Interstitial Nb (Nbᵢ) in diamond cubic Si (charge 0, spin 1/2, about C3v symmetry, nucleus: Si with 4 Si at 2.36 Å, 5.93 Å from the atom with the most spin, mean of 3 alike) was studied in r2SCAN on HSE06 geometries (remark: sensitive to the k-mesh; the isotropic part lacks core polarization), where its isotropic ²⁹Si hyperfine coupling a equals -11.6 MHz and its axial ²⁹Si hyperfine coupling b (A∥ = a + 2b) equals -0.90 MHz.